First-principles data

With r2SCAN ΔSCF on r2SCAN+rVV10 geometries, we obtain for a C atom (bonded to 2 O, and to O and Zr of the surface) of intact adsorbed CO2 on monoclinic ZrO2(-111) hydroxylated to 4.5 bridged OH groups/nm² (coverage 0.75 per nm²) (remark: its lab check passed, but had no case like this; a bond of the surface opens; less sure, as electrons probably drifted into a level that the hole pulls down) a binding energy E_b of the carbon 1s level with respect to the vacuum level of the surface without adsorbates (calibrated to one measured line) of 294.39 eV.
With r2SCAN ΔSCF on r2SCAN+rVV10 geometries, we obtain for a C atom (in C12H33HfN4; bonded to 3 H and C; one of 4 alike) of reacted Hf(NEtMe)4 (turned into C12H33HfN4 (with H from the slab, on O)) on non-crystalline HfO2 carrying 6.7 OH per nm² of surface (coverage 0.42 per nm²) (remark: its lab check passed, but had no case like this; one small patch, and a learned potential made the glass; other products may be lower) a binding energy E_b of the carbon 1s level with respect to the vacuum level of the surface without adsorbates (calibrated to one measured line) of 289.36 eV.
With PBEsol ΔSCF on r2SCAN+rVV10 geometries, we obtain for a C atom (in C5H16NSi, which has no bond to the surface; bonded to 3 H and Si; C-Si 1.86 Å) of reacted SiMe3(NMe2) (turned into C5H16NSi (with H from the slab, with no bond to the surface)) on α-quartz SiO2(10-10) with 7.6 vicinal silanols per nm² (coverage 0.76 per nm²) (remark: its lab check passed, but had no case like this; other products may be lower) a binding energy E_b of the carbon 1s level with respect to the vacuum level of the surface without adsorbates (calibrated to one measured line) of 290.98 eV.
With PBEsol ΔSCF on r2SCAN+rVV10 geometries, we obtain for a C atom (bonded to 3 H and Al) of intact adsorbed AlMeCl2 on bare NiSi(010), in the setting Pnma, whose b is the shortest axis (coverage 0.89 per nm²) (remark: its lab check passed, but had no case like this; the thin slab distorts; the surface is metastable, as it has a lower form; at best metastable, as a reacted form is lower; a charge-transfer final state, so the main line may lie higher) a C 1s binding energy (referenced to the Fermi level, calibrated to one measured line) of 283.62 eV.
Calculations on a C atom (bonded to 2 H, N and C; one of 2 alike) of intact adsorbed trimethyl(pyrrolidino)silane on adsorbate-free W(110) (coverage 0.88 per nm²) with RPBE ΔSCF on r2SCAN+rVV10 geometries (remark: its lab check passed, but had no case like this) yield a C 1s binding energy (referenced to the Fermi level, calibrated to one measured line) of 285.68 eV.
Calculations on a C atom (in a molecule with no bond to the surface; bonded to 2 H and 2 C; one of 2 alike) of intact adsorbed Ru(EtCp)2 on H/Ru(0001) (1 ML, fcc hollow) (coverage 0.99 per nm²) with PBEsol ΔSCF on r2SCAN+rVV10 geometries (remark: its lab check passed, but had no case like this) yield a C 1s binding energy (referenced to the Fermi level, calibrated to one measured line) of 284.46 eV.
Calculations on a C atom (in C4H10AlO4; bonded to H, O and 2 C) of the adsorbed product of the step O-AlMe(OiPr)* + O3 → O-Al(OiPr)(OOOMe)* (earlier: AlMe2(OiPr) monomer binds at O-H and loses Me as CH4) on hydroxylated α-Al2O3(0001) surface with 15.3 bridging OH groups per nm² (coverage 0.73 per nm²) with r2SCAN ΔSCF on r2SCAN+rVV10 geometries (remark: its lab check passed, but had no case like this; the product may have lower forms) yield a binding energy E_b of the carbon 1s level with respect to the vacuum level of the surface without adsorbates (calibrated to one measured line) of 290.18 eV.
With r2SCAN ΔSCF on r2SCAN+rVV10 geometries, we obtain for a C atom (bonded to 3 H and N; one of 8 alike) of intact adsorbed Hf(NMe2)4 on clean β-Ga2O3(010) surface (coverage 0.73 per nm²) (remark: its lab check passed, but had no case like this; the surface is metastable, as it has a lower form; partly dissociated, with a bond stretched by over 18%; a bond of the surface opens) a binding energy E_b of the carbon 1s level with respect to the vacuum level of the surface without adsorbates (calibrated to one measured line) of 291.41 eV.